first intermediate in the aqueous cleavage of the W-N bond of WO2(OH)-NHWO2OH (a cluster model of the oxidised surface of a nitride of W) by HO2⁻ (keeping its O-O bond), 3 further explicit waters, etchant at 1 mol/L, a path on which the metal first binds the new group; at this point: with the bond whole and a new group other than water on the metal / B3LYP-D4/C-PCM / W–N distance to the leaving group: 2.066 Å